Calculations on Cd2SiGeP4 [I-4] with B3PW91 (remark: doubtful: it includes the strain energy of another functional's geometry) yield an energy of mixing from CdGeP2 and CdSiP2 in the I-42d structure of -0.164 meV/atom.